Calculated properties

The reaction O-H* + VO(OiPr)3 → O-V(OH)(OiPr)3* (addition across a double bond) on alpha-cristobalite SiO2 (101) surface, single silanol coverage 4.9 /nm² (periodic surface cell, 1.63 nm²) was studied in rev-vdW-DF2//r2SCAN+rVV10 (remark: not checked against measurements), where its E_ads before reaction (negative = bound) equals -1.21 eV, its reaction energy with the separated reactants as the zero of energy, to the product equals -0.54 eV and its energy of the product at the best site found, relative to the separated reactants equals -0.87 eV.
The etch step (*Ge)(*GeH)2Ge• + C2F6(g) → (*Ge)(*GeH)2GeF + CF3(CF2)(g) (the dangling bond taking F from C2F6) on hydrogen-terminated germanium (110) with one Ge-H bond per top-layer atom (supercell cross-section 1.36 nm²) was studied in HSE06-D3(BJ)//r2SCAN+rVV10 with a ωB97M-V cluster correction (remark: not checked against measurements), where its adsorption energy E_ads before reaction (negative = exothermic) equals -0.17 eV, its overall reaction energy (isolated reactants to isolated products) equals 0.57 eV, its reaction energy ΔE_r (free reactants to adsorbed products, desorption excluded) equals 0.34 eV and its desorption energy of the gas-phase product equals 0.23 eV.
Within r2SCAN+rVV10, the etch step (*N)SiF3 + SF4(g) → *N(SF3) + SiF4(g) (SF4 breaking the last Si-N back bond; once the site has reacted with 2 HF; the site also has a dative bond) on β-Si3N4(0001) with 6.0 NH2 and 6.0 NH per nm² (1.50 nm² cell) (remark: not checked against measurements; the reference surface relaxed to a lower form) is found to have an adsorption energy E_ads before reaction (negative = exothermic) of -0.61 eV and a ΔE on going from isolated reactants to isolated products at the preferred site among those tested of -0.84 eV.
The reaction GeH4(g) → GeH3* + H* (dissociative adsorption) at two top atoms that face each other across a trough (bare Si and bare Si) on otherwise H-passivated Si(110) surface (periodic surface cell, 1.25 nm²) was studied in rev-vdW-DF2//r2SCAN+rVV10 (remark: not checked against measurements), where its E_ads before reaction (negative = bound) equals -0.28 eV and its reaction energy with the separated reactants as the zero of energy, to the product equals -2.47 eV.